Relaxed structures from a DFT study of Sb on Si's site next to interstitial N in Si (Fd-3m)

They can include metastable forms and reference structures, such as a clean host or a free molecule. Learned potentials proposed many of the starting structures, and made any amorphous part.

A periodic cell (NSbSi255, charge +2), relaxed in HSE06:
257
Lattice="-10.8781 10.8781 10.8781 10.8781 -10.8781 10.8781 10.8781 10.8781 -10.8781" pbc="T T T"
Si 9.528 9.524 -9.511
Si 10.881 8.159 -8.154
Si 9.519 6.799 -6.798
Si 9.481 12.215 -6.793
Si 5.438 5.443 -5.435
Si 10.873 5.438 -5.436
Si 8.16 8.156 -5.438
Si 10.872 10.879 -5.443
Si 8.116 13.573 -5.441
Si 4.081 4.088 -4.071
Si 9.505 4.084 -4.078
Si 6.801 6.799 -4.078
Si 12.246 6.798 -4.093
Si 4.076 9.506 -4.076
Si 9.52 9.517 -4.082
Si 6.777 12.219 -4.074
Si 4.079 14.951 -4.075
Si 5.432 2.737 -2.698
Si 10.863 2.726 -2.718
Si 2.717 5.442 -2.713
Si 8.152 5.444 -2.708
Si 13.6 5.439 -2.73
Si 5.443 8.156 -2.718
Si 10.897 8.163 -2.738
Si 2.724 10.866 -2.715
Si 8.16 10.877 -2.724
Si 5.433 13.59 -2.714
Si 2.729 16.314 -2.712
Si 9.509 1.36 -1.359
Si 12.247 4.072 -1.374
Si 17.668 4.073 -1.369
Si 4.081 6.802 -1.357
Si 9.554 6.793 -1.385
Si 6.808 9.514 -1.364
Si 4.078 12.229 -1.355
Si 9.519 12.234 -1.36
Si 1.373 14.953 -1.352
Si 4.073 1.424 -1.295
Si 1.358 4.092 -1.345
Si 6.79 4.091 -1.336
Si 6.781 14.952 -1.349
Si 0.008 0.008 0.003
Si 5.432 0.021 0.017
Si 10.863 0.002 0.006
Si 8.158 2.726 0.007
Si 13.596 2.698 -0.021
Si 19.021 2.711 -0.009
Si 10.9 5.437 -0.01
Si 16.307 5.432 -0.011
Si 5.435 5.468 0.032
Si 2.709 8.147 -0.005
Si 8.223 8.177 -0.041
Si 5.449 10.874 -0.002
Si 2.724 13.59 0.006
Si 0.026 16.31 0.021
Si 2.719 2.814 0.095
Si 9.553 4.067 1.347
Si 14.956 4.064 1.344
Si 1.257 6.829 1.297
Si 6.91 6.784 1.302
Si 4.07 9.513 1.348
Si 9.57 9.524 1.339
Si 4.081 -1.351 1.368
Si 9.505 -1.358 1.365
Si 12.247 1.346 1.353
Si 1.358 1.375 1.373
Si 6.79 1.384 1.372
Si 17.669 1.351 1.354
Si 12.257 6.795 1.351
Si 1.35 12.234 1.355
Si 6.809 12.239 1.355
Si -1.358 14.956 1.361
Si 4.074 14.964 1.357
Si 1.371 17.68 1.372
Si 4.066 4.236 1.516
Si 5.642 8.275 2.601
Si 5.438 -2.715 2.724
Si 10.873 -2.717 2.719
Si 2.717 0.007 2.723
Si 8.152 0.011 2.725
Si 13.6 -0.01 2.719
Si 19.017 -0.018 2.716
Si -0.059 2.684 2.71
Si 10.9 2.71 2.718
Si 16.307 2.708 2.712
Si 5.435 2.751 2.749
Si 8.219 5.436 2.716
Si 13.607 5.433 2.713
Si -0.105 8.172 2.665
Si 10.912 8.164 2.713
Si 2.717 10.872 2.71
Si 8.249 10.927 2.679
Si -0.005 13.592 2.723
Si 5.451 13.614 2.7
Si -2.716 16.314 2.723
Si 2.722 16.316 2.728
Si 2.456 5.55 2.83
N 3.011 6.753 4.033
Si 1.232 9.573 3.996
Si 4.07 12.265 4.041
Si 4.08 -4.077 4.077
Si 9.519 -4.079 4.079
Si 14.958 -4.082 4.081
Si 1.358 -1.355 4.079
Si 6.801 -1.358 4.079
Si 12.246 -1.374 4.078
Si 17.669 -1.372 4.082
Si 9.554 1.334 4.073
Si 14.957 1.349 4.078
Si 4.081 1.362 4.082
Si 1.257 4.016 4.109
Si 6.91 4.022 4.064
Si 12.257 4.071 4.076
Si 17.656 4.072 4.077
Si -1.403 6.795 4.075
Si 4.704 6.795 4.076
Si 9.57 6.795 4.076
Si 6.95 9.564 4.056
Si -1.396 12.254 4.072
Si 1.352 14.957 4.077
Si 2.309 7.885 5.165
Si 5.551 10.962 5.307
Si 10.881 -5.435 5.439
Si 2.721 -2.717 5.429
Si 8.16 -2.719 5.437
Si 13.599 -2.729 5.442
Si 5.443 0.001 5.436
Si 10.897 -0.018 5.443
Si 16.306 -0.016 5.44
Si 2.709 2.715 5.428
Si 13.605 2.71 5.441
Si 10.912 5.432 5.444
Si 16.307 5.436 5.441
Si -2.75 8.158 5.438
Si 8.234 8.163 5.444
Si -0.06 10.893 5.441
Si -2.74 13.609 5.446
Si 2.719 13.601 5.434
Si 8.223 2.678 5.458
Si -0.105 5.384 5.453
Si -5.448 10.888 5.45
Si 5.641 5.321 5.555
Sb 4.054 9.332 6.613
Si 9.528 -6.792 6.805
Si 6.79 -4.077 6.786
Si 12.236 -4.08 6.803
Si 4.076 -1.356 6.786
Si 9.52 -1.362 6.797
Si 12.253 1.346 6.8
Si 1.352 1.361 6.798
Si 6.808 1.355 6.795
Si -1.433 4.042 6.822
Si 4.07 4.068 6.793
Si 9.57 4.058 6.805
Si -4.101 6.801 6.805
Si 6.95 6.775 6.845
Si 12.258 6.8 6.805
Si -6.802 9.545 6.826
Si -1.399 9.519 6.799
Si 9.566 9.53 6.81
Si -4.094 12.25 6.811
Si 1.326 12.251 6.768
Si 6.83 12.25 6.804
Si 4.08 14.96 6.788
Si 1.232 6.715 6.853
Si 8.139 -5.443 8.141
Si 5.428 -2.719 8.142
Si 2.724 0.005 8.146
Si 5.434 13.593 8.141
Si 10.886 -8.155 8.167
Si 10.872 -2.724 8.159
Si 8.16 -0.004 8.158
Si -0.012 2.718 8.154
Si 5.449 2.718 8.154
Si 10.907 2.701 8.169
Si -2.755 5.437 8.171
Si 2.717 5.43 8.152
Si 8.249 5.399 8.207
Si 5.551 8.026 8.242
Si -5.448 8.17 8.168
Si -0.06 8.161 8.174
Si 10.909 8.16 8.171
Si -8.151 10.92 8.2
Si -2.739 10.886 8.167
Si 2.622 10.896 8.176
Si 8.179 10.872 8.153
Si 9.523 -9.515 9.522
Si 4.079 -4.08 9.508
Si 9.481 -4.074 9.496
Si 1.375 -1.359 9.504
Si 6.777 -1.355 9.499
Si 12.23 -1.36 9.52
Si 4.078 1.365 9.51
Si 9.519 1.359 9.514
Si 1.35 4.074 9.514
Si 6.809 4.074 9.52
Si -6.8 6.804 9.524
Si -1.396 6.791 9.535
Si 4.069 6.76 9.545
Si 9.565 6.802 9.546
Si -9.503 9.53 9.532
Si -4.094 9.531 9.53
Si 1.326 9.488 9.532
Si 6.83 9.524 9.531
Si 4.091 12.21 9.491
Si 10.819 -5.449 10.842
Si 2.727 -2.717 10.869
Si 8.116 -2.722 10.853
Si 0.029 0.011 10.859
Si 5.433 0.005 10.87
Si 10.866 -0.005 10.876
Si -2.716 2.723 10.872
Si 2.724 2.726 10.871
Si 8.162 2.714 10.881
Si -5.446 5.444 10.883
Si -0.005 5.442 10.873
Si 5.451 5.419 10.894
Si -8.152 8.163 10.889
Si -2.74 8.166 10.889
Si 2.719 8.153 10.882
Si 8.18 8.15 10.889
Si 5.434 10.86 10.874
Si 9.489 -6.804 12.233
Si 6.778 -4.082 12.23
Si 4.079 -1.355 12.232
Si 9.445 -1.337 12.2
Si 1.373 1.367 12.233
Si 6.781 1.371 12.233
Si -1.358 4.08 12.236
Si 4.074 4.077 12.244
Si -4.088 6.799 12.246
Si 1.352 6.797 12.237
Si 6.806 6.797 12.241
Si 4.08 9.508 12.24
Si 8.128 -5.447 13.59
Si 5.429 -2.718 13.595
Si 2.729 0.008 13.595
Si 8.123 0.012 13.596
Si 0.026 2.741 13.59
Si 5.432 2.724 13.603
Si -2.716 5.442 13.595
Si 2.722 5.447 13.596
Si 5.439 8.148 13.599
Si 4.078 -4.076 14.96
Si 1.38 -1.353 14.959
Si 6.777 -1.354 14.959
Si -1.313 1.387 14.961
Si 4.078 1.366 14.963
Si -4.072 4.082 14.955
Si 1.371 4.092 14.961
Si 6.79 4.087 14.957
Si 2.731 -2.706 16.331
Si 0.031 0.013 16.319
Si -2.698 2.73 16.309
Si 2.726 2.73 16.322
Si -5.439 5.44 16.307
Si 1.375 1.374 17.689

A periodic cell (NSbSi255, charge +1, net moment 1 μB), relaxed in HSE06:
257
Lattice="-10.8781 10.8781 10.8781 10.8781 -10.8781 10.8781 10.8781 10.8781 -10.8781" pbc="T T T"
Si 9.523 9.523 -9.515
Si 10.879 8.159 -8.156
Si 9.518 6.799 -6.798
Si 9.484 12.217 -6.795
Si 5.439 5.443 -5.433
Si 10.873 5.438 -5.436
Si 8.159 8.156 -5.437
Si 8.115 13.57 -5.441
Si 4.08 4.088 -4.069
Si 9.503 4.086 -4.075
Si 6.8 6.8 -4.074
Si 12.248 6.798 -4.096
Si 4.075 9.504 -4.073
Si 9.521 9.518 -4.082
Si 6.776 12.216 -4.074
Si 4.078 14.951 -4.074
Si 5.433 2.736 -2.698
Si 10.863 2.726 -2.719
Si 2.716 5.442 -2.71
Si 8.151 5.446 -2.705
Si 13.599 5.437 -2.73
Si 5.441 8.155 -2.713
Si 10.901 8.162 -2.741
Si 2.726 10.865 -2.711
Si 8.159 10.875 -2.722
Si 5.433 13.589 -2.713
Si 2.727 16.314 -2.712
Si 9.51 1.361 -1.358
Si 12.245 4.073 -1.372
Si 17.667 4.072 -1.37
Si 4.079 6.8 -1.351
Si 9.558 6.796 -1.387
Si 14.956 6.798 -1.371
Si 1.357 9.514 -1.352
Si 6.81 9.512 -1.36
Si 4.083 12.226 -1.351
Si 9.519 12.234 -1.361
Si 1.373 14.951 -1.351
Si 4.07 1.423 -1.297
Si 1.356 4.089 -1.344
Si 6.787 4.092 -1.333
Si 6.782 14.954 -1.349
Si 0.005 0.008 0.003
Si 5.433 0.022 0.017
Si 10.863 0 0.007
Si 8.158 2.727 0.008
Si 13.598 2.705 -0.014
Si 19.02 2.711 -0.009
Si 10.897 5.436 -0.009
Si 16.307 5.431 -0.011
Si 5.43 5.462 0.037
Si 2.711 8.146 0.007
Si 8.223 8.169 -0.04
Si 5.449 10.868 0.005
Si 2.724 13.587 0.007
Si 0.032 16.31 0.027
Si 5.431 16.321 0.006
Si 2.722 2.813 0.094
Si 1.262 6.82 1.309
Si 6.897 6.79 1.302
Si 9.568 9.524 1.337
Si 9.503 -1.355 1.367
Si 4.08 -1.349 1.368
Si 12.245 1.348 1.353
Si 17.667 1.349 1.352
Si 1.356 1.375 1.369
Si 6.787 1.387 1.373
Si 9.546 4.071 1.352
Si 14.954 4.07 1.35
Si 12.253 6.797 1.353
Si 4.086 9.501 1.363
Si 1.353 12.228 1.358
Si 6.814 12.237 1.357
Si -1.356 14.954 1.362
Si 4.075 14.961 1.359
Si 1.376 17.68 1.377
Si 4.049 4.235 1.516
Si 5.647 8.252 2.614
Si 5.439 -2.714 2.724
Si 10.873 -2.717 2.718
Si 2.716 0.01 2.723
Si 8.151 0.014 2.726
Si 13.599 -0.01 2.718
Si 19.018 -0.016 2.717
Si -0.055 2.688 2.711
Si 10.897 2.711 2.717
Si 16.307 2.708 2.712
Si 5.431 2.756 2.743
Si 8.205 5.435 2.715
Si 13.605 5.437 2.718
Si -0.107 8.173 2.658
Si 10.905 8.162 2.714
Si 2.719 10.862 2.712
Si 8.261 10.935 2.684
Si -0.003 13.59 2.724
Si 5.449 13.608 2.701
Si -2.716 16.314 2.721
Si 2.724 16.314 2.731
Si 2.488 5.559 2.839
N 3.017 6.752 4.033
Si 1.223 9.569 3.996
Si 6.948 9.566 4.028
Si 4.069 12.258 4.044
Si 4.083 -4.077 4.078
Si 9.518 -4.079 4.079
Si 14.961 -4.081 4.081
Si 1.357 -1.354 4.077
Si 6.8 -1.355 4.081
Si 12.248 -1.376 4.078
Si 17.669 -1.372 4.081
Si 9.558 1.332 4.077
Si 14.956 1.349 4.078
Si 4.079 1.369 4.081
Si 1.262 4.028 4.101
Si 6.897 4.022 4.071
Si 12.253 4.072 4.077
Si 17.656 4.071 4.076
Si -1.4 6.795 4.075
Si 9.558 6.795 4.076
Si -1.393 12.254 4.076
Si 1.353 14.954 4.08
Si 4.707 7.011 4.292
Si 2.292 7.869 5.15
Si 5.544 10.94 5.301
Si 10.879 -5.437 5.44
Si 2.721 -2.716 5.426
Si 8.159 -2.718 5.437
Si 13.599 -2.732 5.443
Si -0.004 0.004 5.435
Si 5.441 0.006 5.435
Si 10.901 -0.022 5.443
Si 16.304 -0.018 5.44
Si 2.711 2.727 5.427
Si 8.223 2.679 5.449
Si 13.604 2.71 5.441
Si 10.905 5.434 5.443
Si 16.307 5.436 5.441
Si -2.748 8.158 5.438
Si 8.214 8.16 5.441
Si -5.448 10.887 5.45
Si -0.056 10.894 5.446
Si -2.739 13.609 5.446
Si 2.717 13.596 5.436
Si 5.647 5.334 5.533
Si -0.107 5.378 5.453
Sb 4.03 9.298 6.578
Si 9.523 -6.796 6.803
Si 6.791 -4.077 6.787
Si 12.235 -4.082 6.805
Si 4.075 -1.354 6.784
Si 9.521 -1.363 6.799
Si 12.255 1.343 6.802
Si 1.357 1.367 6.795
Si 6.81 1.359 6.792
Si -1.435 4.039 6.821
Si 4.086 4.082 6.781
Si 9.568 4.057 6.804
Si 6.948 6.748 6.847
Si -4.1 6.801 6.805
Si 12.254 6.8 6.805
Si -6.804 9.545 6.825
Si -1.398 9.52 6.801
Si 9.555 9.523 6.803
Si -4.095 12.25 6.811
Si 1.33 12.248 6.781
Si 6.816 12.238 6.798
Si 4.08 14.956 6.789
Si 1.223 6.715 6.85
Si 8.14 -5.442 8.142
Si 5.426 -2.718 8.141
Si 2.726 0.008 8.145
Si 5.449 2.725 8.148
Si 2.719 5.431 8.143
Si 8.174 10.869 8.15
Si 5.433 13.589 8.142
Si 10.883 -8.156 8.166
Si 10.874 -2.723 8.162
Si 8.159 -0.002 8.156
Si -0.012 2.718 8.153
Si 10.906 2.701 8.167
Si -2.753 5.438 8.171
Si 8.261 5.404 8.215
Si 5.544 8.02 8.221
Si -5.448 8.169 8.168
Si -0.056 8.165 8.175
Si 10.905 8.162 8.17
Si -8.15 10.919 8.2
Si -2.739 10.887 8.167
Si 2.642 10.897 8.178
Si 9.518 -9.518 9.519
Si 9.484 -4.075 9.498
Si 1.377 -1.357 9.502
Si 6.776 -1.355 9.497
Si 4.083 1.368 9.507
Si 9.519 1.359 9.514
Si 1.353 4.077 9.509
Si 6.814 4.076 9.518
Si -6.801 6.804 9.524
Si -1.393 6.795 9.534
Si 4.069 6.763 9.539
Si -9.506 9.53 9.53
Si -4.095 9.531 9.53
Si 1.33 9.5 9.529
Si 6.816 9.518 9.518
Si 4.085 12.22 9.5
Si 9.572 6.801 9.554
Si 10.823 -5.447 10.847
Si 2.726 -2.718 10.869
Si 8.115 -2.721 10.851
Si 0.028 0.008 10.86
Si 5.433 0.006 10.87
Si 10.866 -0.005 10.876
Si -2.716 2.723 10.873
Si 2.724 2.726 10.868
Si 8.162 2.714 10.881
Si -0.003 5.443 10.87
Si 5.449 5.42 10.889
Si -8.153 8.165 10.889
Si -2.739 8.166 10.89
Si 2.717 8.156 10.876
Si 8.174 8.151 10.882
Si 5.433 10.862 10.87
Si 9.49 -6.805 12.232
Si 6.778 -4.082 12.23
Si 4.078 -1.355 12.231
Si 9.443 -1.338 12.198
Si 1.373 1.368 12.231
Si 6.782 1.371 12.234
Si -1.356 4.082 12.235
Si 4.075 4.078 12.242
Si -4.088 6.799 12.246
Si 1.353 6.8 12.235
Si 6.804 6.796 12.238
Si 4.08 9.508 12.237
Si 8.13 -5.447 13.59
Si 5.429 -2.718 13.595
Si 2.727 0.008 13.595
Si 8.125 0.012 13.597
Si 0.032 2.747 13.591
Si 5.431 2.725 13.602
Si -2.716 5.441 13.595
Si 2.724 5.451 13.595
Si 5.44 8.15 13.597
Si 4.076 -4.074 14.963
Si 1.376 -1.354 14.958
Si 6.778 -1.354 14.96
Si -1.306 1.395 14.96
Si 4.077 1.366 14.963
Si -4.074 4.079 14.955
Si 1.376 4.097 14.96
Si 6.79 4.087 14.958
Si 2.728 -2.705 16.332
Si 0.027 0.011 16.32
Si -2.704 2.723 16.31
Si 2.725 2.73 16.323
Si -5.438 5.438 16.308
Si 1.372 1.372 17.689

A periodic cell (NSbSi255), relaxed in HSE06:
257
Lattice="-10.8781 10.8781 10.8781 10.8781 -10.8781 10.8781 10.8781 10.8781 -10.8781" pbc="T T T"
Si 10.874 10.871 -10.871
Si 8.153 10.87 -8.154
Si 12.234 9.506 -6.81
Si 9.512 12.234 -6.8
Si 13.593 8.135 -5.46
Si 10.874 10.864 -5.454
Si 5.482 5.433 -5.372
Si 10.874 5.441 -5.442
Si 8.161 8.153 -5.432
Si 5.441 10.875 -5.436
Si 8.154 13.599 -5.442
Si 4.083 4.075 -4.051
Si 12.236 6.794 -4.08
Si 9.52 9.516 -4.078
Si 6.802 12.237 -4.078
Si 4.085 14.959 -4.075
Si 6.829 6.803 -4.037
Si 4.089 9.563 -4.022
Si 5.442 2.716 -2.701
Si 2.718 5.439 -2.701
Si 8.178 5.44 -2.692
Si 13.597 5.437 -2.719
Si 5.446 8.165 -2.7
Si 10.879 8.156 -2.717
Si 2.717 10.908 -2.686
Si 8.16 10.876 -2.717
Si 5.446 13.6 -2.714
Si 2.721 16.317 -2.719
Si 9.515 1.38 -1.381
Si 12.235 4.078 -1.363
Si 14.953 6.797 -1.358
Si 1.36 14.961 -1.358
Si 4.075 1.357 -1.349
Si 20.391 1.353 -1.348
Si 1.354 4.078 -1.349
Si 6.801 4.083 -1.349
Si 17.657 4.073 -1.339
Si 4.079 6.804 -1.349
Si 9.534 6.8 -1.343
Si 1.361 9.525 -1.346
Si 6.805 9.523 -1.348
Si 4.085 12.257 -1.339
Si 1.357 20.38 -1.343
Si 5.434 -0.001 0.005
Si 10.868 0.025 -0.025
Si 2.713 2.72 0.007
Si 8.159 2.724 0.005
Si 13.596 2.716 -0.003
Si 19.031 2.715 0.009
Si -0.005 5.439 0.008
Si 5.438 5.444 0.007
Si 10.891 5.44 0.009
Si 16.307 5.44 0.01
Si 2.718 8.163 0.008
Si 8.165 8.162 0.007
Si -0.001 10.88 0.007
Si 5.443 10.883 0.009
Si 2.717 13.607 0.01
Si 2.718 19.023 0.009
Si 9.345 -1.188 1.281
Si 1.354 1.357 1.362
Si 6.747 1.41 1.358
Si 12.235 1.357 1.357
Si 17.674 1.352 1.364
Si -1.365 4.078 1.365
Si 4.052 4.106 1.361
Si 9.522 4.082 1.36
Si 14.953 4.076 1.361
Si 1.342 6.816 1.364
Si 6.801 6.804 1.362
Si 12.249 6.801 1.365
Si 4.08 9.523 1.365
Si 9.524 9.525 1.36
Si 1.358 12.242 1.365
Si 6.806 12.24 1.364
Si 4.081 14.961 1.361
Si 1.357 17.665 1.365
Si 2.715 -0.005 2.717
Si 13.618 0.014 2.715
Si 8.077 0.081 2.739
Si -0.005 2.717 2.721
Si 10.885 2.724 2.716
Si 16.322 2.724 2.718
Si 5.402 2.755 2.719
Si -2.721 5.443 2.722
Si 8.162 5.442 2.717
Si 13.61 5.442 2.722
Si 2.699 5.459 2.722
Si -0.018 8.176 2.721
Si 5.441 8.163 2.721
Si 10.885 8.163 2.713
Si 2.715 10.878 2.722
Si 8.166 10.883 2.724
Si -0.005 13.597 2.723
Si 5.434 13.592 2.718
Si 2.716 16.304 2.722
Si -0.006 19.029 2.713
Si 9.458 -4.136 4.137
Si 6.786 -1.363 4.074
Si 17.673 -1.377 4.08
Si 12.294 -1.3 4.137
Si 4.073 1.36 4.071
Si 9.52 1.372 4.074
Si 14.971 1.368 4.082
Si -4.08 4.083 4.078
Si 1.353 4.081 4.078
Si 6.798 4.085 4.071
Si 12.255 4.079 4.071
Si -1.364 6.805 4.081
Si 4.077 6.805 4.078
Si 9.53 6.802 4.068
Si 1.353 9.522 4.081
Si 6.802 9.524 4.078
Si -1.371 12.242 4.081
Si 4.075 12.237 4.078
Si 1.356 14.949 4.087
Si 6.79 14.943 4.082
Si -1.363 17.675 4.077
Si 4.079 17.659 4.071
Si 15.02 -4.01 4.248
Si 5.432 -0.007 5.429
Si 2.716 2.717 5.43
Si 8.165 2.726 5.429
Si 13.605 2.721 5.442
Si -5.43 5.441 5.447
Si -0.004 5.442 5.437
Si 5.441 5.442 5.43
Si 10.901 5.443 5.418
Si -2.723 8.165 5.441
Si 2.716 8.162 5.437
Si 8.172 8.162 5.424
Si -0.008 10.88 5.441
Si 5.436 10.882 5.437
Si -2.739 13.606 5.428
Si 2.717 13.588 5.447
Si 5.437 16.309 5.442
Si 10.828 -5.449 5.53
Si 8.142 -2.713 5.453
Si 13.606 -2.67 5.53
Si 10.871 0.016 5.453
Si 6.786 -4.083 6.809
Si 12.229 -4.072 6.833
Si 4.077 -1.393 6.765
Si 9.521 -1.363 6.803
Si 1.357 1.34 6.771
Si 6.81 1.348 6.773
Si 12.241 1.372 6.809
Si -1.366 4.082 6.793
Si 4.085 4.073 6.783
Si 9.551 4.081 6.765
Si -4.07 6.801 6.809
Si 1.365 6.793 6.797
Si 6.818 6.801 6.771
Si 12.242 6.8 6.798
Si -1.36 9.518 6.804
Si 4.075 9.524 6.793
Si 9.52 9.516 6.8
Si -4.086 12.244 6.797
Si 1.356 12.228 6.809
Si 6.799 12.234 6.8
Si -1.372 14.966 6.787
Si 4.077 14.951 6.803
Si 9.473 -6.809 6.856
Si 2.713 -0.049 8.103
Si -0.008 2.695 8.118
Si 5.454 2.703 8.123
Si 2.729 5.429 8.147
Si 8.207 5.445 8.103
Si -5.454 8.164 8.141
Si 5.462 8.166 8.118
Si -0.006 13.612 8.141
Si 10.871 -8.166 8.178
Si 8.128 -5.437 8.192
Si 5.43 -2.721 8.16
Si 10.871 -2.713 8.181
Si 8.159 -0.001 8.154
Si 10.879 2.727 8.16
Si -2.702 5.448 8.178
Si 0.006 8.152 8.158
Si 10.879 8.156 8.161
Si -8.16 10.858 8.186
Si -2.724 10.882 8.153
Si 2.71 10.86 8.178
Si 8.16 10.876 8.161
Si 5.436 13.59 8.164
Si 4.106 1.275 9.425
Si 6.883 4.052 9.425
Si 9.511 -4.081 9.532
Si 1.361 -1.36 9.516
Si 6.805 -1.367 9.515
Si -1.355 1.36 9.514
Si 9.525 1.353 9.515
Si 1.363 4.024 9.465
Si -4.068 4.081 9.524
Si -6.798 6.801 9.515
Si -1.325 6.8 9.545
Si 4.134 6.795 9.465
Si 9.518 6.797 9.516
Si -4.101 9.521 9.497
Si 1.358 9.483 9.545
Si 6.798 9.513 9.514
Si 4.077 12.226 9.524
Si 2.741 2.601 10.743
Si 5.557 5.417 10.743
Si 2.721 -2.717 10.877
Si 8.155 -2.719 10.885
Si 0.005 0.007 10.879
Si 5.445 -0.009 10.867
Si -2.708 2.719 10.884
Si 8.167 2.713 10.867
Si -5.436 5.44 10.875
Si 0.036 5.382 10.863
Si 10.875 5.437 10.877
Si 2.776 8.122 10.863
Si -2.745 8.168 10.853
Si 8.15 8.152 10.879
Si 5.438 10.866 10.884
Si 4.139 4.019 11.932
Si 1.759 6.399 12.081
Si 6.794 -4.078 12.243
Si 4.083 -1.359 12.235
Si 9.499 -1.341 12.242
Si 1.385 1.365 12.226
Si 6.764 1.394 12.23
Si -1.341 4.074 12.247
Si 9.516 4.075 12.235
Si -4.078 6.801 12.235
Si 6.793 6.773 12.226
Si -6.802 9.513 12.238
Si 4.084 9.499 12.247
Si 9.511 9.512 12.238
N 2.989 5.169 12.459
Sb 0.027 8.131 13.406
Si 5.439 -2.715 13.601
Si 2.722 0.001 13.595
Si 8.132 0.026 13.592
Si 0.028 2.726 13.605
Si 5.372 2.786 13.558
Si -2.734 5.418 13.593
Si 8.157 5.436 13.595
Si 5.432 8.13 13.605
Si -5.444 8.151 13.594
Si 2.522 5.635 14.064
Si 4.067 1.383 14.944
Si 6.775 4.091 14.944
Si 4.087 -4.077 14.965
Si 1.361 -1.357 14.955
Si 6.794 -1.349 14.959
Si -1.343 1.363 14.958
Si 1.289 4.016 15.126
Si 2.717 -2.716 16.314
Si 0.005 -0.003 16.324
Si 5.43 0.019 16.306
Si -2.717 2.716 16.32
Si 2.724 2.676 16.384
Si 4.07 -1.349 17.665
Si 1.355 1.329 17.72
